## AlNi in Pm-3m, cubic, dissolved Sn, chemical potentials bounded by the elemental phases or spontaneous vacancy formation, competing compounds not considered
optB86b-vdW on r2SCAN geometries results
remark: the same calculation in r2SCAN missed its lab check; this route is in doubt
equilibrium activation energy of diffusion by Ni vacancies, from its most stable site (Ni-rich): 6.16 eV
equilibrium activation energy of diffusion by Al vacancies, from its most stable site (Ni-rich): 2.34 eV
equilibrium activation energy of diffusion by Ni vacancies, from its most stable site (Al-rich): 2.96 eV
equilibrium activation energy of diffusion by Al vacancies, from its most stable site (Al-rich): 3.41 eV

## NiSi in Pnma, orthorhombic, dissolved Co, chemical potentials bounded by the elemental phases or spontaneous vacancy formation, competing compounds not considered
PBEsol on r2SCAN geometries results
remark: the same calculation in r2SCAN missed its lab check
equilibrium activation energy of diffusion by Ni vacancies, from its most stable site (Ni-rich): 4.63 eV
equilibrium activation energy of diffusion by Ni vacancies, from its most stable site (Si-rich): 3.45 eV